Simulation summary

1. AlScLu₂O₆ [R3], Zr_Sc center, 1 out of 4: HSE06 theoretical largest spacing between adjacent energy levels near the Fermi level 4.068 eV, theoretical ε(lowest unoccupied) − ε(highest occupied) 1.533 eV, net spin magnetisation per cell 1 μB, highest spin magnetic moment among all atomic sites 0.161 μB
2. RuV₁₁ [Immm], (001) face, film thickness 12.5 Å: SOGGA (remark: doubtful: it includes the strain energy of another functional's geometry) specific surface energy 3.0 J/m²
3. InAgAu, (001)-oriented slab, thickness ~9 Å, Sn replacing the outermost Au atoms: PBEsol (remark: doubtful) electronic DOS in a window of about ±0.2 eV centered on the Fermi energy 0.328 states/eV per atom
4. W₂ZrO₈, N_O center (1-fold site) in a sheet, 1 out of 24: HSE12s (remark: doubtful: the cell isn't fully relaxed) ionisation energy 8.9 eV
5. Cs2TiF6 [Fm-3m], Sb substituting for Ti, 1 in 4: LDA (remark: doubtful: it includes the strain energy of another functional's geometry) energy of substitution 7.8 eV
6. FrSbO₃ [P-1], neutral V_Fr center, 30-atom supercell: RS-DDH theoretical largest spacing between adjacent energy levels near the Fermi level 4.194 eV, theoretical ε(lowest unoccupied) − ε(highest occupied) 4.194 eV, net spin magnetisation per cell 1 μB, highest spin magnetic moment among all atomic sites 0.594 μB
7. L21 GaNi₂Ta, (110) face, film thickness 8.4 Å: HSE06 electronic DOS in a window of about ±0.2 eV centered on the Fermi energy 0.375 states/eV per atom
8. ordered CdS₀.₅Te₀.₅ [R3m], (11-20) face, film thickness 6.5 Å: r2SCAN CBM depth below vacuum 3.8 eV
9. Al₃Ti₅ [Fmmm]: r2SCAN mean atomic volume 16 Å³/atom
10. SrS₃ [Aea2], (010) face, film thickness 12.1 Å: HSE06 specific surface energy 0.3 J/m²
11. Cu₂Ba₂SSe₂ [C2/m], Pb_Cu center, 1 out of 8: r2SCAN+rVV10 (remark: doubtful: it includes the strain energy of another functional's geometry) energy of substitution 1.1 eV
12. HfPdCu, (110) film, about 7 Å thick, with Zn for the outermost Cu: LDA electronic DOS in a window of about ±0.2 eV centered on the Fermi energy 0.648 states/eV per atom
13. ordered In₀.₂Al₀.₈P [Cm]: PET-OMAD-S+D3(BJ) (machine-learned potential) incompressibility 84 GPa
14. WMo8 [I4/mmm]: PBEsol electronic DOS in a window of about ±0.4 eV centered on the Fermi energy 0.632 states/eV per atom
15. Rh₅ZrSc₄ [P4/mmm]: PBEsol (remark: doubtful) electronic DOS in a window of about ±0.2 eV centered on the Fermi energy 0.484 states/eV per atom
16. RaSrHfSnO6 [F-43m, #216], substitutional yttrium impurity at the radium site, 1 of 4 replaced: r2SCAN a-axis length 8.271 angstrom, mean distance between the dopant and its 12 nearest neighbours 2.792 angstrom, volumetric strain based on volume per atom -0.416 %
17. Cu₂K₂SiC₃ [I4mm]: PBEsol mean atomic volume 25 Å³/atom
18. NbGe2 [P3212]: HSE06 electronic DOS in a window of about ±0.4 eV centered on the Fermi energy 0.291 states/eV per atom
19. V₃TeSe₅ [Cm]: r2SCAN+D3(BJ) ρ_calc 6.137 g/cm3, avg. NN distance rNN 2.437 angstrom, a-axis length 13.49 angstrom, lattice constant b 3.363 angstrom, cell parameter along the c axis 8.572 angstrom, β angle of the conventional unit cell 110.0 °
20. titanite-type CaGe₂O₅ [C2/c], Cr_Ca center, 1 out of 4: r2SCAN+rVV10 theoretical ε(lowest unoccupied) − ε(highest occupied) 0.737 eV
21. Ag₃NaFr₄S₄ [C2/m]: PBEsol incompressibility 15 GPa
22. Au₄HfMg₃ [P4/mmm], (110) face, film thickness 9.1 Å: HSE06 (remark: doubtful: it includes the strain energy of another functional's geometry) specific surface energy 1.1 J/m²
23. Ge₂SbSe₃ [P2₁/m]: rMS-RPBEl theoretical energy gap 0.0 eV
24. B2 CuPd [Pm-3m], Zr_Cu center, 1 out of 16: r2SCAN a-axis length 3.004 angstrom, mean distance between the dopant and its 8 nearest neighbours 2.655 angstrom, volumetric strain based on volume per atom 2.087 %
25. Au₅Ta [P4/mmm], (110) face, film thickness 4.1 Å: r2SCAN avg. NN distance rNN 2.818 angstrom, distance between the top and bottom atomic planes of the slab 2.127 angstrom, shortest interatomic distance d_min 2.724 angstrom
26. Ni₄CoSi₁₀ [C2/m], Ge_Si center (site 1 of 5), 1 out of 30: r2SCAN electronic DOS in a window of about ±0.4 eV centered on the Fermi energy 0.205 states/eV per atom
27. Co₂RhSc₃ [P4/mmm]: PBEsol+DMFT largest local d moment surviving at long times in the paramagnet 0.254 μB, largest unscreened (instantaneous) d-shell local moment 1.432 μB, mass enhancement m*/m 1.480
28. Ni₃Cu₃Sc₅Mg [Imm2]: r2SCAN mean nearest-neighbour (NN) distance of nickel for a coordination number of 14 2.935 angstrom
29. MnFe2Ga [Immm]: HSE06 electronic DOS in a window of about ±0.2 eV centered on the Fermi energy 0.386 states/eV per atom, spin polarisation near the Fermi level -36.45 %, highest spin magnetic moment among all atomic sites 3.346 μB
30. PtNi2Si4 [R-3m], (11-20) surface, 5.5 Å film: PBEsol theoretical energy gap 0.0 eV
31. PdKH [Cmcm]: PBEsol incompressibility 22 GPa
32. TiZnSiO₅ [Cc], In_Zn center, 1 out of 4: SevenNet-l3i5 (machine-learned potential) energy of substitution 0.7 eV